Computed values

1. lanthanum tantalate (I4$_{1}$/a, #88), (001) biaxial strain, ε$_{∥}$ = +3.6%, ε$_{⊥}$ = 0: PET-OMat-S (machine-learned potential) energy relative to the unstrained cell 30.10 meV/atom, mean in-plane stress, positive in tension 8.286 GPa
2. Al$_{3}$GaBAs$_{5}$ (R3m, #160), (0001) biaxial strain, ε$_{∥}$ = -2.25%, ε$_{⊥}$ = 0: r²SCAN energy relative to the unstrained cell 13.56 meV/atom, mean in-plane stress, positive in tension -4.802 GPa
3. InGa5As3Sb3 (P3m1), +2.4% biaxial strain in the (0001) plane, other dimensions held: N12 energy relative to the unstrained cell 11.49 meV/atom, mean in-plane stress, positive in tension 2.914 GPa
4. full-Heusler AuBa$_{2}$Sb, (001) biaxial strain, ε$_{∥}$ = +4.5%, ε$_{⊥}$ = 0: LDA energy relative to the unstrained cell 35.84 meV/atom, mean in-plane stress, positive in tension 3.712 GPa
5. K2PbSe2O8 (R-3m), -0.8% biaxial strain in the (11-20) plane: GGA-PBEsol energy relative to the unstrained cell 0.449 meV/atom, mean in-plane stress, positive in tension -0.600 GPa
6. SrKCO$_{3}$F (P-6m2, #187), biaxially strained by -3% in the (0001) plane: SevenNet-0 (machine-learned potential) energy relative to the unstrained cell 10.63 meV/atom, mean in-plane stress, positive in tension -3.680 GPa
7. Sn$_{3}$SeS$_{5}$ (R3, #146), -0.75% [11-20] uniaxial strain: r²SCAN+D3(BJ) energy relative to the unstrained cell 0.497 meV/atom, uniaxial stress, positive in tension -0.903 GPa
8. GaInPSb (Pmm2, #25), [100] axis strained by +3%, remaining dimensions unchanged: r²SCAN energy relative to the unstrained cell 7.754 meV/atom, uniaxial stress, positive in tension 2.963 GPa
9. rock-salt lead selenide (Fm-3m, #225), biaxially strained by +1.2% in the (110) plane: PET-OMAD-S (machine-learned potential) energy relative to the unstrained cell 2.005 meV/atom, mean in-plane stress, positive in tension 0.925 GPa
10. α-cristobalite SiO2 (P41212), +3% uniaxial strain along [001]: r²SCAN-L energy relative to the unstrained cell 0.298 meV/atom, uniaxial stress, positive in tension 1.296 GPa
11. zinc-blende ZnS (F-43m), +0.8% biaxial strain in the (110) plane: r²SCAN energy relative to the unstrained cell 1.163 meV/atom, mean in-plane stress, positive in tension 1.183 GPa
12. half-Heusler IrTiAs (F-43m, #216), biaxially strained by -0.5% in the (001) plane: LDA energy relative to the unstrained cell 0.716 meV/atom, mean in-plane stress, positive in tension -1.120 GPa
13. PoTeSe$_{4}$ (P2/m, #10), shear strain of +1.8% between the [100] and [010] directions: PET-MAD-S 1.6+D3(BJ) (machine-learned potential) energy relative to the unstrained cell 0.645 meV/atom, shear stress 0.396 GPa
14. Mg$_{6}$SeTe$_{5}$ (R3, #146), (10-10) biaxial strain, ε$_{∥}$ = +3%, ε$_{⊥}$ = 0: PET-OMat-S (machine-learned potential) energy relative to the unstrained cell 14.32 meV/atom, mean in-plane stress, positive in tension 2.147 GPa
15. zinc aluminum selenide (P-42m, #111), -0.75% [110] uniaxial strain: r²SCAN+rVV10 energy relative to the unstrained cell 0.394 meV/atom, uniaxial stress, positive in tension -0.717 GPa
16. Cd$_{2}$Hg$_{2}$Se$_{3}$Te (Pm, #6), biaxially strained by +1.5% in the (100) plane: Stillinger-Weber (force field) energy relative to the unstrained cell 3.698 meV/atom, mean in-plane stress, positive in tension 1.328 GPa